DFT results

[LDA] Ag2GeSSe2 (100) surface (#36), 6.1 Å thick film: ionization potential (IP) = 5.68 eV
[PBEsol] Ti3CuAl2 (P2/m), Mn substituting for Cu, 1 in 4: substitution energy = 0.09 eV
[MS0] CaIrSn (10-10) surface (#189), 18.6 Å thick film: work function φ = 2.94 eV
[SCAN] marcasite-type OsTe2 (100) surface, 21.1 Å thick film (remark: doubtful): work function φ = 4.59 eV
[HSE06] HfTi2Al4 (101) surface (#139), 16.6 Å thick film: N(E) within ~0.2 eV of EF = 0.555 states/eV per atom
[HSE06] MgY2MnB (#123): stiffness matrix element C33 = 140.7 GPa, stiffness matrix element C44 = 47.85 GPa, maximum local spin moment = 3.756 μ_B, isotropic Poisson ratio (VRH) = 0.175, longitudinal sound velocity vl (polycrystalline) = 5.754 km/s, S-wave velocity of the polycrystalline material = 3.612 km/s
[r2SCAN-L] BaMg2Ag4 (I4/mmm): N(E) within ~0.4 eV of EF = 0.388 states/eV per atom
[r2SCAN] Zr2CoGa3 (P63/mmc), (10-10) surface, 13.5 Å film: surface energy per unit area = 1.59 J m⁻²
[PBEsol] CsGdS2 (P63/mmc), Bi substituting for S, 1 in 16: unit-cell edge length a = 4.097 Å, lattice parameter c = 16.07 Å, average nearest-neighbor distance at the 3-coordinate dopant site = 3.123 Å, relative change in volume per atom = 2.467 %
[HSEsol] In4GaP5 (I-4m2), (100) surface, 8.2 Å film: computed electronic band gap = 1.87 eV [experimental value: bulk Ga0.2In0.8P (alloy, F-43m): band gap 1.54 eV (single crystal, 300 K, direct, absorption)]
[PBEsol] Y2LuScO6 (P-6m2), neutral Y vacancy, 30-atom cell: net spin magnetisation per cell = 2.945 μ_B, maximum local spin moment = 0.398 μ_B
[LDA] ordered Ga0.2Al0.8N (100) surface (#82), 10.4 Å thick film: ionization potential (IP) = 5.96 eV
[r2SCAN] La2Pt3InSi4 (#21): unit-cell edge length a = 6.092 Å, b-axis length = 6.101 Å, lattice parameter c = 10.26 Å
[PBEsol] Cs2RuCl2Br4 (#139), neutral Cl on the Br site (Cl_Br), calculated in a cell of 36 atoms: computed widest gap in the density of states around EF = 0.936 eV, computed HOMO-LUMO energy gap ΔEHL = 0.000 eV
[r2SCAN] omega-Ti, Zn substitutional (Zn_Ti) (11-fold site), substitution level 1/36: substitution energy = 0.01 eV
[HSE06] Sc9ZrAl2 (#123): N(E) within ~0.4 eV of EF = 0.934 states/eV per atom